Simulation summary

1. La2MnCuN (P4/mmm): DFT (r2SCAN) formation enthalpy -0.65 eV per atom
2. Cu<sub>2</sub>AsSe<sub>3</sub> (No. 43): DFT (r2SCAN) 3d orbital population per Cu atom (occupied states) 9.7, band center ε_3d − E<sub>F</sub> of occupied Cu states -2.35 eV, 4s orbital population per As atom (occupied states) 1.8, band center ε_4s − E<sub>F</sub> of occupied As states -10.93 eV, 4p orbital population per As atom (occupied states) 2.8, 4p orbital population per Se atom (occupied states) 4.6